Ziman's formula (on r²SCAN's electron-phonon coupling, with PBEsol's spin-orbit correction) predicts that hexagonal tungsten monocarbide has a (1/ρ)(dρ/dT) of the phonon-limited resistivity at room temperature in r2SCAN with any SOC correction of 0.529 % per K.
Ziman's formula (on r²SCAN's electron-phonon coupling, with PBEsol's spin-orbit correction) predicts that CuSbSe (Pmn21) has a (1/ρ)(dρ/dT) of the phonon-limited resistivity at room temperature in r2SCAN with any SOC correction of 0.343 % per K.
Ziman's formula (on r²SCAN's electron-phonon coupling, with PBEsol's spin-orbit correction) gives Ti$_{2}$SiTe$_{2}$ (R$\bar{3}$m) (spin-orbit: if heavy) a (1/ρ)(dρ/dT) of the phonon-limited resistivity at room temperature in r2SCAN with any SOC correction of 0.377 % per K.
Ziman's formula (on r²SCAN's electron-phonon coupling, with PBEsol's spin-orbit correction) predicts that In$_{2}$SbTe (R$\bar{3}$m) (spin-orbit: if heavy) has a (1/ρ)(dρ/dT) of the phonon-limited resistivity at room temperature in r2SCAN with any SOC correction of 0.343 % per K.
Ziman's formula (on r²SCAN's electron-phonon coupling, with PBEsol's spin-orbit correction) predicts that MgRh$_{2}$PdBi$_{2}$ (Cmmm) (spin-orbit: if heavy) has a (1/ρ)(dρ/dT) of the phonon-limited resistivity at room temperature in r2SCAN with any SOC correction of 0.344 % per K.
Ziman's formula (on r²SCAN's electron-phonon coupling, with PBEsol's spin-orbit correction) gives V$_{2}$WRe (P4$_{2}$/mmc) a (1/ρ)(dρ/dT) of the phonon-limited resistivity at room temperature in r2SCAN with any SOC correction of 0.385 % per K.
Ziman's formula (on r²SCAN's electron-phonon coupling, with PBEsol's spin-orbit correction) predicts that D022 TaNi$_{3}$ (I4/mmm) (spin-orbit: if heavy) has a (1/ρ)(dρ/dT) of the phonon-limited resistivity at room temperature in r2SCAN with any SOC correction of 0.374 % per K.
Ziman's formula (on r²SCAN's electron-phonon coupling, with PBEsol's spin-orbit correction) predicts that BiIn$_{3}$Te$_{4}$ (I4/mmm) has a (1/ρ)(dρ/dT) of the phonon-limited resistivity at room temperature in r2SCAN with any SOC correction of 0.339 % per K.
Ziman's formula (on r²SCAN's electron-phonon coupling, with PBEsol's spin-orbit correction) predicts that K2Ba6Pt3 (P-3m1) (spin-orbit: if heavy) has a (1/ρ)(dρ/dT) of the phonon-limited resistivity at room temperature in r2SCAN with any SOC correction of 0.338 % per K.
Ziman's formula (on r²SCAN's electron-phonon coupling, with PBEsol's spin-orbit correction) gives ScHfN$_{2}$ (P4/mmm) a (1/ρ)(dρ/dT) of the phonon-limited resistivity at room temperature in r2SCAN with any SOC correction of 0.471 % per K.